Calculated properties

Calculations on intermetallic V2NiPt5 (space group Pbam) with r2SCAN yield a Ni NQCC (absolute value) of 5.30 MHz and a frequency of the uppermost Ni NQR line of 2.77 MHz. Calculations on radium magnesium niobium oxide (Ra3MgNb2O9) (space group P-3m1) with r2SCAN yield an effective mass of conduction electrons within the a–b plane of 1.0 mₑ and an electron m* (∥ c) of 1.6 mₑ. With r²SCAN+rVV10, we obtain for the 119Sn Mössbauer spectrum of BaSn2O2(OH)2 (space group P21/m) an average isomer shift relative to CaSnO3 or SnO2 of 2.26 mm/s. Calculations on Sr8ZnBi5 (space group I-4) with r²SCAN+rVV10 yield a plasma frequency of 0.75 eV, an rms electron group velocity at EF of 2.55 ×10⁵ m/s, an electrical resistivity times electron MFP of 262 ×10⁻¹⁶ Ω m², a minimum plasma energy ħω_p of 0.74 eV, a plasma frequency along the direction where it is highest of 0.78 eV and a ρλ along the most favorable axis of 250 ×10⁻¹⁶ Ω m². Calculations on magnesium iron gallium oxide (MgFeGa4O8) (space group Cm) with r²SCAN+U shifted to the HSE06 gap yield a theoretical absorption onset energy minus bandgap of 2.67 eV, an optical absorption edge at 10 μm⁻¹ (direct transitions only) of 4.75 eV, a direct absorption coefficient at 589 nm of 0.13 per μm and an ideal solar cell efficiency for a 0.5 μm thick absorber with direct absorption only of 2.9 %. Calculations on thallium erbium telluride (TlErTe2) (space group R-3m) with r²SCAN+rVV10 shifted to the HSE06 gap yield an ordinary refractive index at 589 nm of 3.35 and a refractive index n in the crystallographic c direction at λ = 589 nm of 3.44. Calculations on sodium strontium cerium bromide (NaSrCeBr6) (space group P-31c) with r²SCAN+U yield an E_f of -2.2 eV/atom. With r2SCAN, we obtain for platinum gallium silicide (Pt3GaSi2) (space group P21/m) a ρλ along the worst axis of 27.8 ×10⁻¹⁶ Ω m². Calculations on MoCr2B4 (space group Immm) with r2SCAN yield a free-carrier plasma energy without interband screening of 2.71 eV, an energy of the lowest-lying plasmon of 23.51 eV, a plasmonic FOM (−Re ε/Im ε) at 633 nm of 0.20, a percentage of solar radiation absorbed by an opaque slab of 40 %, a T_vis of a 10 nm film of 23 % and an avg. Im ε_inter for λ from 800 to 2500 nm of 53. Calculations on rubidium tin arsenide (Rb2SnAs2) (space group Ibam) with r²SCAN+rVV10 shifted to the HSE06 gap yield a refractive index along the a axis at 589 nm of 2.96, a refractive index nb at 589 nm of 3.05 and a refractive index n in the crystallographic c direction at λ = 589 nm of 3.28. With r²SCAN+rVV10, we obtain for C8HCsN4O2 (space group P-1) a DOS effective mass md* of the conduction band of 11 mₑ, an effective conduction band density of states (300 K) of 8.7e+20 cm^-3, a splitting between the lowest and second-lowest conduction bands of 0.03 eV, an effective mass of a hole (m*h) of 3.1 mₑ, a hole DOS effective mass of 5.4 mₑ and a valence-band effective DOS at 300 K of 3.2e+20 cm^-3. Calculations on Cs2AgP2O7 (space group Cc) with HSE06 yield a theoretical energy band gap of 2.1 eV. Calculations on HfCu2Zn (space group Fm-3m) with r2SCAN yield a plasma frequency of 4.95 eV, an rms electron group velocity at EF of 6.55 ×10⁵ m/s and an electrical resistivity times electron MFP of 13.6 ×10⁻¹⁶ Ω m². With HSE06, we obtain for LiGaSiO4 (space group Pna21) a theoretical minimum vertical gap between the valence and conduction bands of 6.25 eV and a theoretical SOC-corrected band gap of 6.22 eV. With r²SCAN with spin–orbit coupling, we obtain for β-In2S3 a bandgap (r2SCAN, SOC included) of 1.40 eV. Measurements on it find a band gap of 1.96 eV. Calculations on NH4SmHP3O10 (space group P-1) with r²SCAN+rVV10 yield a mean net atomic charge of N from Bader analysis of -1.16 e, a mean net atomic charge of H from Bader analysis of 0.54 e, a mean net atomic charge of Sm from Bader analysis of 2.35 e, a mean net atomic charge of P from Bader analysis of 3.87 e and a mean net atomic charge of O from Bader analysis of -1.55 e. With r²SCAN+U, we obtain for lithium manganese chromium oxide (Li2MnCr3O8) (space group C2/m) a theoretical energy band gap of 0.0 eV. Calculations on sodium thallium antimonide (Na6TlSb4) (space group C2/c) with r²SCAN+rVV10 yield an absorptive part of the interband relative permittivity at 0.5 eV of 25, an absorptive part of the interband relative permittivity at 0.75 eV of 18, an absorptive part of the interband relative permittivity at 1 eV of 14, an absorptive part of the interband relative permittivity at 1.25 eV of 13, an absorptive part of the interband relative permittivity at 1.5 eV of 16 and an absorptive part of the interband relative permittivity at 2 eV of 12. With r²SCAN+rVV10, we obtain for calcium lanthanum selenide (CaLa2Se4) (space group Cmcm) an effective mass of electrons along the crystallographic a axis of 0.38 mₑ, an electron mass parallel to the b-axis of 1.1 mₑ and an electron m* (∥ c) of 2.4 mₑ. Calculations on copper germanide (Cu5Ge2) (space group Cmcm) with r2SCAN yield a per-atom electron population of the occupied Cu(3d) states of 9.7, a copper 3d band centre (filled states only, Fermi level at zero) of -3.35 eV, a per-atom electron population of the occupied Ge(4s) states of 1.6, a germanium 4s band centre (filled states only, Fermi level at zero) of -8.59 eV, a per-atom electron population of the occupied Ge(4p) states of 3.2 and a germanium 4p band centre (filled states only, Fermi level at zero) of -3.68 eV. Calculations on strontium tin nitride (Sr3SnN) (space group C2/m) with r²SCAN+rVV10 yield a nearest-neighbour bond length d(Sr–N) of 2.50 angstrom and a nearest-neighbour bond length d(Sr–Sn) of 3.42 angstrom. With r²SCAN+rVV10, we obtain for francium rubidium copper telluride (FrRbCu2Te2) (space group Cm) a per-atom electron population of the occupied Rb(4p) states of 6.0, a rubidium 4p band centre (filled states only, valence band top at zero) of -12.87 eV, a per-atom electron population of the occupied Cu(3d) states of 9.8, a copper 3d band centre (filled states only, valence band top at zero) of -2.92 eV, a per-atom electron population of the occupied Te(5s) states of 1.8 and a tellurium 5s band centre (filled states only, valence band top at zero) of -11.78 eV. With r2SCAN, we obtain for Mg3Zn8Ga (space group R3m) a real part of the dielectric function at 633 nm of -36 and an imaginary relative permittivity (2nk) at 633 nm of 30. With r2SCAN, we obtain for Rb3CaMg2F9 (space group P-3m1) an ab-plane hole mass of 5.0 mₑ and a hole effective mass along c of 5.8 mₑ. With r²SCAN shifted to the HSE06 gap, we obtain for Rb2Zr(IO3)6 (space group R-3) an ordinary refractive index at 589 nm of 1.97 and a refractive index n in the crystallographic c direction at λ = 589 nm of 2.06. With r²SCAN+U, we obtain for AgCrP2O7 (space group P21/c) a per-atom electron population of the occupied Ag(4d) states of 9.9, a silver 4d band centre (filled states only, valence band top at zero) of -1.01 eV, a per-atom electron population of the occupied Cr(3d) states of 4.0, a chromium 3d band centre (filled states only, valence band top at zero) of -2.52 eV, a per-atom electron population of the occupied P(3p) states of 1.1 and a phosphorus 3p band centre (filled states only, valence band top at zero) of -6.33 eV. Calculations on Cs2LiCmCl6 (space group Fm-3m) with r²SCAN+rVV10 yield a principal EFG component Vzz at the Cs site of 0.00 ×10²¹ V/m², a principal EFG component Vzz at the Li site of 0.00 ×10²¹ V/m², an electric field gradient Vzz at Cm of 0.00 ×10²¹ V/m², a principal EFG component Vzz at the Cl site of 3.69 ×10²¹ V/m², an electric field gradient asymmetry η at the chlorine nucleus of 0.00 and a Cl NQCC (absolute value) of 7.30 MHz. With r²SCAN+U, we obtain for SrNi2Sn2O7 (space group I4/mmm) a B/G of 1.92, a longitudinal sound velocity vL of 6.64 km/s, a speed of sound (transverse waves) of 3.68 km/s, an average speed of sound of 4.10 km/s, a Debye characteristic temperature of 535 K and a lower limit of lattice thermal conductivity of 1.5 W/(m·K). With r²SCAN+U, we obtain for barium manganese technetium oxide (BaMnTcO6) (space group P312) an ab-plane hole mass of 28 mₑ. Calculations on tantalum nickel boride (Ta2NiB2) (space group Immm) with r2SCAN yield a B0 of 289 GPa. Calculations on intermetallic SrCd2Ga2 (space group I4/mmm) with r2SCAN yield a real part of the dielectric function at 633 nm of 5.3 and an imaginary relative permittivity (2nk) at 633 nm of 14. Calculations on C18H12Br2F4N2 (space group P-1) with r²SCAN+rVV10 yield an electron effective mass at 13° from the normal to the ab plane of 1.5 mₑ, an electron mass 11° off the a-axis of 3.9 mₑ and an effective mass of electrons normal to the (010) plane of 46 mₑ.